Calculated properties

An O atom (bonded to 4 Zn; 3.13 Å from the defect) at an O vacancy holding two H (charge 0; as two H on metals; the missing O was bonded to 2 Ga and 1 Zn; nearest metals Ga at 1.8 Å, Zn at 2.0 Å, Zn at 3.0 Å, Zn at 3.1 Å and Ga at 3.2 Å) in Ga-Zn-O in the amorphous phase (Ga:Zn at. ratio 1:1) was studied in DFT-r2SCAN (remark: such values missed their lab check; a learned potential made the glass; includes a lasting rearrangement of the glass), where its oxygen-17 quadrupolar coupling C_Q equals -2.48 MHz and its asymmetry η$_Q$ of the quadrupole coupling tensor equals 0.72. Within r²SCAN+rVV10, antiferroelectric orthorhombic (Pbca) ZrO$_2$ doped with nitrogen at 3.12% of the anion sites and compensated by vacancies at 1.56% of the oxygen sites (clamped to the polar phase's (001) plane at 0% biaxial strain, in its own lowest orientation, Zr32O61N2 cell) is found to have a V/N$_{cation}$ of 33.96 Å³ and a mean in-plane stress (tensile positive) of 1.5 GPa. A pair made of a Mg-for-Ga substitution and a Cd-for-Ga substitution (Mg$_\text{Ga}$–Cd$_\text{Ga}$) in hexagonal gallium(III) nitride (charge 0, spin 1, about Cs symmetry, nucleus: N with 2 Ga at 1.92 Å, 1 Mg at 2.06 Å and 1 Cd at 2.21 Å, with the most spin) was studied in DFT-HSE06, where its ¹⁴N principal hyperfine coupling constant (smallest in magnitude) equals -3.24 MHz, its ¹⁴N A-tensor eigenvalue of intermediate magnitude equals -6.51 MHz, its largest-magnitude principal component of the nitrogen-14 hyperfine interaction equals 37.6 MHz and its core spin-polarisation contribution to the ¹⁴N Fermi contact term equals -16.0 MHz. Within TASK, interstitial O near the interface of amorphous Al2O3 on amorphous InGa3Zn2O8 (1.9 Å into the amorphous InGa3Zn2O8 from interface 1, bonded to 2 Ga + 1 Zn at charge +1, bonded to 1 Ga + 1 In + 1 Zn at charge -2) (remark: one site in one model; a metastable level in HSE06; the defect moves or rebonds away from this site; its depth differs with its charge; the same calculation in HSE06 missed its lab check) is found to have a (0/-1) charge transition level above the a-InGa$_3$Zn$_2$O$_8$ VBM of 1.53 eV. Within DFT-HSE06, an O vacancy near the interface of amorphous HfO2 on amorphous In2O3 (0.6 Å into the amorphous In2O3 from interface 1, at a site bonded to 1 Hf + 2 In) (remark: one site in one model) is found to have a net spin magnetic moment in charge state 0 of 0.00 Bohr magnetons and a closest In–In distance across the vacancy at charge 0 of 2.84 angstrom. Within DFT-HSE06, a C atom (bonded to 4 Si at 1.88 to 1.92 Å; 4.8 Å from the defect's centre; 1.0 Å into the 4H-SiC from the interface) at interstitial H (charge +1; 1.3 Å into the amorphous SiO2 from the interface) in a stack of 4H-SiC(1$\bar{1}$00) with an overlayer of SiO$_2$ (remark: one small model of the interface) is found to have a q$_{IAO}$(C) in the ground state of -1.11 e. A pair made of Si on the C site and an O-for-C substitution (Si$_\text{C}$–O$_\text{C}$) in 4H-carborundum (4H polytype, charge +1, spin 1/2, on the hexagonal site of C and the quasi-cubic site of C, about Cs symmetry, nucleus: Si with 4 C at 1.86 to 1.90 Å, 3.1 Å from the atom with the most spin, mean of 2 alike) was studied in PBEsol on HSE06 geometries (remark: this charge is never the stable one), where its Voronoi spin population of the atom equals 0.010 electrons. a Si dangling bond with mixed back-bonding (two O, one Si) near SiO$_2$-covered Si(001), model 2 (0.9 Å into the amorphous SiO2 from interface 1, total charge 0, reaction: Si-F + H2O → Si-OH + HF) was studied in HISS (remark: one path at one site in one model; not checked against measurements), where its ΔE‡ (forward) equals 1.47 eV. polar orthorhombic (Pca21) Hf0.25Zr0.75O2 with Ba on 6.25% of the cation sites and compensating vacancies on 3.12% of the O sites (stress-free, one quasi-random Zr23Hf7Ba2O62 cell, uniform polarization reversal with oxygen crossing the cation planes, through Pbcm) was studied in r²SCAN+rVV10 (remark: this method missed its lab check; real films switch at far lower fields), where its homogeneous-switching coercive field from the path's steepest slope, forward equals 15.6 MV/cm and its backward-switching intrinsic E$_c$, from the steepest gradient of the energy–polarization path equals 15.5 MV/cm. the reaction Si3H8* → SiH3SiH2SiH2* + H* on Si-terminated Mo3Si(110) precovered with 8.9 Cl per nm² (1.35 nm² cell) was studied in harmonic transition-state theory on RPBE//rev-vdW-DF2 (remark: the barrier may be too high, as the path starts above the reactants' lowest state; the saddle has no imaginary mode on a rigid slab; the layer rearranges into a higher form than its reference, and a lower one may exist; the barrier may be too low, as DFT didn't follow the whole path), where its log10 of the unblocked reaction probability per gas-surface encounter at 300 °C (no blocking by the layer) equals -30.1. A pair made of a Si-for-Al substitution and a C-for-N substitution (Si$_\text{Al}$–C$_\text{N}$) in 2H-aluminium nitride (charge +1, Cs symmetry) was studied in PBEsol at r²SCAN's lattice, where its carbon–silicon bond distance in the defect center equals 1.821 angstrom and its ⟨d(Si–N)⟩ over 3 N neighbors of the defect Si equals 1.787 angstrom. Within r²SCAN+rVV10 on r²SCAN geometries, an extra Be atom in organosilicate glass (SiCOH) with CH2 as a quarter of its bridges (charge +1, Fermi level at mid-gap, mean over cells' lowest sites) (remark: not checked against measurements; the glass is a bond-switching model) is found to have a solution energy with respect to elemental bulk Be of 1.94 eV and a solution energy relative to a free beryllium atom of -1.94 eV. the reaction AlCpI* → AlI* + (Cp)* on Al/Cu-terminated η2-CuAl(001) (axes b < c < a) was studied in harmonic transition-state theory on r²SCAN+rVV10//rev-vdW-DF2 (remark: the same calculation in rev-vdW-DF2 missed its lab check on barriers; an adsorbate has partly split; the saddle has no imaginary mode on a rigid slab), where its lg(k$_{fwd}$/s⁻¹) at 200 °C equals 6.3, its lg(k$_{fwd}$/s⁻¹) at 300 °C equals 7.1 and its lg(k$_{fwd}$/s⁻¹) at 400 °C equals 7.6. hydrogen interstitial defect in amorphous In-Ga-Zn oxide of metal composition In:Ga:Zn = 3:1:1 (168-atom sample no. 5) was studied in DD-PBE0 + transition-state theory with r²SCAN prefactors (remark: a learned potential made the glass; the activation energy is too high, to judge by measurements), where its log10 D$_0$ (cm²/s), q = +1, 100–400 °C equals -0.9. Within harmonic transition-state theory on rev-vdW-DF2, the elementary step Ir(hfac)(CO)$_2$* → Ir(hfac)(CO)* + CO* on B-precovered Ir(111) (23.0 B/nm²) (1.61 nm² cell, hfac: hexafluoroacetylacetonate) (remark: this method missed its lab check on clean surfaces' barriers; the surface itself rearranges; the layer rearranges into a higher form than its reference, and a lower one may exist; the layer has a lower arrangement that the search missed; the search may have missed a lower arrangement of the layer; may be too fast, as any rise to the separated fragments isn't counted) is found to have a lg(k$_{fwd}$/s⁻¹) at 200 °C of 5.1, a lg(k$_{fwd}$/s⁻¹) at 300 °C of 6.7 and a lg(k$_{fwd}$/s⁻¹) at 400 °C of 7.8. An H atom (of a hydroxyl; nearest O at 0.975 and 2.30 Å; its O has Ga at 1.98 Å (which has 4 O), Zn at 2.25 Å (5 O), In at 2.29 Å (6 O)) at interstitial H (charge +1; as a hydroxyl; nearest metals Ga at 2.4 Å, Zn at 2.6 Å, Zn at 2.7 Å, In at 2.7 Å and Ga at 3.0 Å) in a-InGaZnO (In:Ga:Zn = 2:1:3) was studied in HSE06 on r²SCAN geometries (remark: such values missed their lab check, which had only other elements; a learned potential made the glass), where its C_Q(²H) equals 0.273 MHz and its asymmetry η$_Q$ of the quadrupole coupling tensor equals 0.06. The recoil ejection of WCl from the surface of initially bare W(110), then modified (added Cl: 3.5 per nm²) (kick along the outward normal to the group WCl as a whole with ligands that it shared with its neighbours, which has 10 W-W and 2 Cl-W bonds to the surface and whose W lies 1.91 Å below the highest atom, 0.85 nm² cell at 0 K, one trajectory after a recoil of 12.74 eV) was studied in r²SCAN molecular dynamics, where its ΔPE at 159.84 fs equals 9.85 eV, its ΔPE at 208.24 fs equals 10.67 eV and its ΔPE at 261.83 fs equals 10.57 eV. InGaZnO$_4$ (space group R3m) with 1.56% S substitution on the O sublattice (7.7×10²⁰ cm⁻³) (crystal with Ga and Zn in separate layers, periodic array of neutral dopants, site beside 1 Ga and 3 Zn, at the undoped r2SCAN lattice, site symmetry 3m, no spin-orbit coupling) was studied in TASK on r²SCAN geometries (remark: not checked against measurements; another form is close in energy, and other methods may prefer it), where its no. of free carriers per dopant (host conduction or valence band) equals 0.00. Zr–N bond cleavage in ZrF$_3$-NHZr(OH)$_3$ (a cluster model of an oxidized zirconium nitride surface) by OH⁻ in aqueous solution (3 further explicit waters, etchant at 1 mol/L, hydrolysis) was studied in ωB97M-V/C-PCM//B3LYP-D4 (remark: this method missed its lab check; the metal has fewer neighbors than in many solids, so may react far more easily than its film; the metal may hold too few waters; ωB97M-V's barriers on metals are below measured ones; forms with a further bridge, which can be much lower, were left out), where its Gibbs free energy barrier at 25 °C (largest rise from the reactants or any preceding minimum) equals 102.1 kJ mol⁻¹ and its per-bond log10 TST rate (rate in s⁻¹) for 1 M etchant at T = 25 °C equals -5.1. Within r²SCAN+rVV10, polar orthorhombic (Pca21) HfO$_2$ with Mg on 3.12% of the cation sites and Mo on 3.12% of the cation sites (stress-free, one quasi-random Hf30MgMoO64 cell) is found to have a mean atomic charge of Mg from Bader analysis of 1.78 e, a mean atomic charge of Hf from Bader analysis of 2.73 e, a mean atomic charge of Mo from Bader analysis of 2.85 e and a mean atomic charge of O from Bader analysis of -1.35 e. Within ωB97M-V/SMD//B3LYP-D4 with 12 explicit outer waters and a learned potential's vibrations, the aqueous conversion of [Sc(C2H7O7P2)(H2O)6]²⁺ (square antiprismatic, singlet, ligand bound by 2 phosphoryl O, protonated at alcohol O and phosphoryl O ×3) to [Sc(C2H7O7P2)(H2O)7]²⁺ (square antiprismatic, singlet, ligand bound by 1 phosphoryl O, protonated at alcohol O and phosphoryl O ×3) (balanced by liquid water; ligand, in any protonation state: 1-hydroxyethane-1,1-diphosphonate) (remark: not checked against measurements; unsure by about 10 kJ/mol) is found to have a Gibbs energy change under standard-state conditions at 25 °C of 35.0 kJ mol⁻¹. A pair made of the O vacancy and a S-for-O substitution (V$_\text{O}$–S$_\text{O}$) in m-hafnium dioxide (on the O site with 3 Hf neighbours at a mean 2.08 Å and the O site with 3 Hf neighbours at a mean 2.08 Å, net spin 1 μB at charge +3 and 0 μB at charge +2, in a metastable form at charge +3) was studied in DD-r²SCAN (remark: it has rearranged away from the named sites; one charge is never the lowest (negative U); such values missed their lab check), where its emission FWHM at 0 K for electron capture in charge state +3 equals 0.54 eV. Within r²SCAN on r²SCAN+rVV10 geometries, a surface Zr atom (bonded to 6 O, and to O of the adsorbate; 0.8 Å below the adsorbate-free surface's top heavy atom) beside adsorbed atomic O on clean m-ZrO$_2$($\bar{1}$11) (coverage 0.75 per nm²) is found to have a Bader atomic charge q(Zr) in the electronic ground state of 2.63 e and a Bader charge of Zr with the core hole (hole charge included) of 2.68 e. non-polar orthorhombic (Pbcn) HfO2 with In on 6.25% of the cation sites and compensating vacancies on 1.56% of the O sites (clamped to the polar phase's (001) plane at 0% biaxial strain, in its own lowest orientation, one quasi-random Hf30In2O63 cell) was studied in r²SCAN+rVV10, where its CN_eff(In) equals 5.4, its average bond length of In equals 2.143 angstrom, its CN_eff(Hf) equals 5.8, its average bond length of Hf equals 2.088 angstrom, its CN_eff(O) equals 2.9 and its average bond length of O equals 2.092 angstrom.